gas-phase oxidative addition Rh(EtCp) + HBr → RhH(EtCp)Br by ωB97X-D3(BJ) => Br-H distance (broken bond, in the product) 2.76 Å, Br-H Mayer bond order (broken bond, in the product) 0.03, Rh-Br distance (new bond in the product) 2.38 Å, Rh-Br Mayer bond order (new bond in the product) 0.87, Rh-H distance (new bond in the product) 1.56 Å, Rh-H Mayer bond order (new bond in the product) 0.90